DFT results

Formula & Case & Functional & Remark & Result \\
\hline
the reaction Ru(acac)* → Ru(CH3C(O)CHC(CH2)O)* + H* on Ru(10-11) & acac: acetylacetonate & optB88-vdW//rev-vdW-DF2 & the same calculation in rev-vdW-DF2 missed its lab check; close to its periodic image, so may depend on the cell's size; the barrier may be too low, as DFT didn't follow the whole path & forward barrier Ea,fwd, referenced to the adsorbed reactant 0.45 eV \\
the reaction Ru(acac)2(CO)* → Ru(acac)(CO)* + acac* on Ru/Si-terminated CsCl-type RuSi(110) & acac: acetylacetonate & optB88-vdW//rev-vdW-DF2 & the same calculation in rev-vdW-DF2 missed its lab check & forward barrier Ea,fwd, referenced to the adsorbed reactant 0.32 eV \\
dissociation of adsorbed MoOBr4 into MoBr4* and O* on Si-terminated Mo3Si(110) & - & optB88-vdW//rev-vdW-DF2 & the same calculation in rev-vdW-DF2 missed its lab check & forward barrier Ea,fwd, referenced to the adsorbed reactant 0.48 eV; transition-state energy relative to the gas-phase reactant -3.32 eV \\
AlHF(ads) → AlF(ads) + H(ads) on IrAl(110) with mixed Al/Ir termination & - & optB88-vdW//rev-vdW-DF2 & the same calculation in rev-vdW-DF2 missed its lab check; a bond is so stretched that an adsorbate may be little more than its pieces & forward barrier Ea,fwd, referenced to the adsorbed reactant 0.14 eV \\
dissociation of adsorbed AlBrI2 into AlI2* and Br* on Al-terminated Al3Ti(110) & - & r²SCAN+rVV10//rev-vdW-DF2 & the same calculation in rev-vdW-DF2 missed its lab check & forward barrier Ea,fwd, referenced to the adsorbed reactant 0.10 eV; transition-state energy relative to the gas-phase reactant -2.32 eV \\
SiH3CH3* dissociation into CH3* + SiH3* on ScSi(010) with a mixed Sc/Si termination (c < a < b) & - & optB88-vdW//rev-vdW-DF2 & the same calculation in rev-vdW-DF2 missed its lab check & forward barrier Ea,fwd, referenced to the adsorbed reactant 0.54 eV; transition-state energy relative to the gas-phase reactant -0.59 eV \\
the reaction NHNH* → NHN* + H* on N-terminated ε-TaN(10-11) & - & rev-vdW-DF2 & this method missed its lab check & forward barrier Ea,fwd, referenced to the adsorbed reactant 1.27 eV; transition-state energy relative to the gas-phase reactant -3.28 eV \\
dissociation of adsorbed Ta(CH3)3Cl2 into Ta(CH3)3Cl* and Cl* on Si-terminated TaSi2(10-12) & - & rev-vdW-DF2 & this method missed its lab check & forward barrier Ea,fwd, referenced to the adsorbed reactant 0.24 eV; transition-state energy relative to the gas-phase reactant -1.01 eV \\
the reaction SiH2Cl2* → SiH2Cl* + Cl* on Si/Ti-terminated C54-TiSi2(131) (axes a < b < c) & - & optB88-vdW//rev-vdW-DF2 & the same calculation in rev-vdW-DF2 missed its lab check; it probably has a faster way to split & forward barrier Ea,fwd, referenced to the adsorbed reactant 0.31 eV; transition-state energy relative to the gas-phase reactant -1.27 eV \\
the reaction SiH3CH3* → CH3* + SiH3* on Co/Si-terminated CoSi(100) & - & optB88-vdW//rev-vdW-DF2 & the same calculation in rev-vdW-DF2 missed its lab check; it probably has a faster way to split & forward barrier Ea,fwd, referenced to the adsorbed reactant 0.85 eV; transition-state energy relative to the gas-phase reactant -0.26 eV \\
*BHBr2 → *BBr2 + *H over Mo(321) & - & r²SCAN+rVV10//rev-vdW-DF2 & the same calculation in rev-vdW-DF2 missed its lab check & forward barrier Ea,fwd, referenced to the adsorbed reactant 0.53 eV; transition-state energy relative to the gas-phase reactant -2.64 eV \\
surface reaction O2(ads) → 2 O(ads) on Rh(111) with 1.9 preadsorbed EtCp ligands per nm² & 1.57 nm² cell & RPBE//rev-vdW-DF2 & - & forward barrier Ea,fwd, referenced to the adsorbed reactant 0.09 eV; Ea of the reverse step, with the products adsorbed apart as the reference 2.82 eV \\